crystal  space group  case  functional  remark  result
am-SiO₂ with a surface concentration of 4.1 Si-CH₃ moieties per nm²  -  surface C atom (bonded to 3 H; 1.0 Å below the adsorbate-free surface's top heavy atom) beside reacted atomic F (bonded to the surface, from which CH3 came loose), surface coverage 0.69 nm⁻²  r2SCAN+rVV10  one small patch, and a learned potential made the glass; other products may be lower  C-H bond distance 1.08 Å
adsorbate-free Ir (111) facet  -  C atom (bonded to 2 H, C and Al) of intact adsorbed AlEt3, surface coverage 0.98 nm⁻²  r2SCAN+rVV10  partly dissociated, with a bond stretched by over 18%  C-H bond distance 1.10 Å; d_C-C 1.53 Å; C-Al bond distance 1.97 Å; height h above the top non-H atom of the adsorbate-free slab 3.7 Å
bare (0001) surface of α-Al₂O₃  -  C atom (bonded to 3 H and C; one of 8 alike) of intact adsorbed Ti(OiPr)4, surface coverage 0.73 nm⁻²  r2SCAN+rVV10  -  C-H bond distance 1.09 Å; d_C-C 1.51 Å; height h above the top non-H atom of the adsorbate-free slab 3.2 Å
monoclinic HfO2  P21/c  C on O's site next to interstitial H, charge +3, at a 3-fold site of O, C1 symmetry  PBEsol at r2SCAN's lattice  -  length of the defect's C-H bond 1.097 Å
O(2×1)/Mo(110) with threefold-hollow adsorption at θ_O = 0.5  -  C atom (in C4H9S; bonded to 2 H and 2 C; one of 2 alike) of reacted BuSH (split into C4H9S (on Mo) and H (on Mo)), surface coverage 0.89 nm⁻²  r2SCAN+rVV10  other products may be lower  C-H bond distance 1.10 Å; shortest C–C bond length 1.52 Å; length of the longest carbon–carbon bond 1.53 Å; height h above the top non-H atom of the adsorbate-free slab 2.9 Å
(2×2)-O/Ru(0001) (0.25 ML, hcp hollow)  -  C atom (bonded to H, 2 C and Co; one of 5 alike) of intact adsorbed CoCp(CO)2, surface coverage 0.99 nm⁻²  r2SCAN+rVV10  -  C-H bond distance 1.08 Å; shortest C–C bond length 1.42 Å; length of the longest carbon–carbon bond 1.43 Å; C-Co bond distance 2.08 Å; height h above the top non-H atom of the adsorbate-free slab 3.1 Å